DFT results

When an O atom (bonded to 1 In and 2 Zn at 1.90 to 2.08 Å) in amorphous multicomponent oxide with In, Ga and Zn cations in a mole ratio of 2:1:3 (defect-free, quenched sample 6) is calculated with r2SCAN with semicore states (remark: such values missed their lab check; a learned potential made the glass; the sign means little, as η is near 1), the quadrupole coupling C_Q of ¹⁷O is 3.13 MHz.
When an O atom (bonded to 1 In and 3 Zn; 2.84 Å from the defect) at interstitial H (charge -1; as a hydroxyl; nearest metals Zn at 2.3 Å, In at 2.4 Å, Zn at 2.5 Å, Zn at 2.6 Å and In at 3.1 Å) in amorphous indium zinc oxide with an atomic In:Zn ratio of 1:2 is calculated with LAK on r2SCAN geometries (remark: such values missed their lab check; a learned potential made the glass; it may ionize in a larger cell; metals trap two of the electrons, and in HSE06 such forms are almost never as stable as charge +1; includes a lasting rearrangement of the glass; the sign means little, as η is near 1), the quadrupole coupling C_Q of ¹⁷O is -1.37 MHz.
When an O atom (bonded to 1 Ga and 3 Zn; 3.20 Å from the defect) at an O vacancy (charge +2; the missing O was bonded to 3 Ga; nearest metals Ga at 1.8 Å, Ga at 1.8 Å, Ga at 2.3 Å, Zn at 3.3 Å and Zn at 3.4 Å) in amorphous gallium zinc oxide with an atomic Ga:Zn ratio of 1:1 is calculated with r2SCAN (remark: such values missed their lab check; a learned potential made the glass; includes a lasting rearrangement of the glass), the quadrupole coupling C_Q of ¹⁷O is -2.36 MHz and the field-gradient asymmetry η is 0.52.
We ran r2SCAN on an O atom (bonded to 2 Ga and 1 Zn; 2.68 Å from the defect) at an O vacancy with two H 3.4 and 5.8 Å away (charge +2; as one H on metal and a hydroxyl; the missing O was bonded to 2 Ga and 1 Zn; the metals nearest to the vacant site are Ga at 1.7 Å, Ga at 2.0 Å, Zn at 2.2 Å, Ga at 3.3 Å and Zn at 3.4 Å) in amorphous gallium zinc oxide with an atomic Ga:Zn ratio of 2:1 (remark: such values missed their lab check; a learned potential made the glass; includes a lasting rearrangement of the glass) and found that its quadrupole coupling C_Q of ¹⁷O is -4.92 MHz and its field-gradient asymmetry η is 0.84.
When an O atom (bonded to 3 In and 1 Ga; 2.46 Å from the defect) at an O vacancy (charge 0; the missing O was bonded to 2 In and 2 Ga; nearest metals Ga at 1.5 Å, Ga at 1.7 Å, In at 2.5 Å, In at 2.7 Å and In at 3.6 Å) in amorphous indium gallium oxide with an atomic In:Ga ratio of 3:1 is calculated with r2SCAN (remark: such values missed their lab check; a learned potential made the glass), the quadrupole coupling C_Q of ¹⁷O is -2.15 MHz and the field-gradient asymmetry η is 0.63.
We ran LAK on r2SCAN geometries on an O atom (bonded to 1 In and 2 Ga; 3.88 Å from the defect) at interstitial H (charge -1; as a hydroxyl; nearest metals Ga at 2.5 Å, In at 2.7 Å, In at 2.8 Å, In at 3.2 Å and Ga at 3.2 Å) in amorphous multicomponent oxide with In, Ga and Zn cations in a mole ratio of 1:4:1 (remark: such values missed their lab check; a learned potential made the glass; metals trap two of the electrons, and in HSE06 such forms are almost never as stable as charge +1) and found that its quadrupole coupling C_Q of ¹⁷O is 4.45 MHz.
We ran HSE06 on r2SCAN geometries on an O atom (bonded to 3 In and 1 Zn; 2.87 Å from the defect) at interstitial H (charge +1; as a hydroxyl; nearest metals Zn at 2.4 Å, In at 2.5 Å, Zn at 2.5 Å, In at 2.9 Å and Zn at 3.1 Å) in amorphous indium zinc oxide with an atomic In:Zn ratio of 2:1 (remark: such values missed their lab check; a learned potential made the glass) and found that its quadrupole coupling C_Q of ¹⁷O is 3.63 MHz.
When an O atom (bonded to 2 Ga and 2 Zn; 2.61 Å from the defect) at an O vacancy holding one H (charge -1; as H on metal; the missing O was bonded to 2 Ga and 2 Zn; nearest metals Zn at 1.6 Å, Ga at 1.8 Å, Ga at 2.1 Å, Zn at 2.2 Å and Ga at 3.2 Å) in amorphous Ga-Zn oxide (Ga:Zn = 5:1) is calculated with HSE06 on r2SCAN geometries (remark: such values missed their lab check; a learned potential made the glass; metals trap two of the electrons), the quadrupole coupling C_Q of ¹⁷O is 3.77 MHz.